DFT results

Ag2 Pd1 Sn4 (#166) / GGA-PBEsol / density of states within about 0.2 eV of the Fermi energy 0.428 states/eV per atom
Ba1 La2 Mg3 (#123), uniaxial strain ∥ [110]: -1.5% / LDA / density of states within about 0.2 eV of the Fermi energy 0.890 states/eV per atom / E(ε) − E(0) 1.086 meV atom⁻¹ / uniaxial stress (tension positive) -0.694 GPa
Sc2AlO (P63/mmc) / GGA-PBEsol / density of states within about 0.2 eV of the Fermi energy 0.371 states/eV per atom / isotropic shear modulus μ (Hill approximation) 82.43 GPa / aggregate Young's modulus Y (VRH) 199.3 GPa / elastic tensor component C11 211.7 GPa / elastic tensor component C12 51.99 GPa / elastic tensor component C13 69.95 GPa
Al1 Au1 Ta1 (#194) / r²SCAN / density of states within about 0.2 eV of the Fermi energy 0.577 states/eV per atom